When Fr2RbEuCl6 in R-3m is calculated with r²SCAN+rVV10, the net magnetic moment μ is 0.60 Bohr magnetons per atom.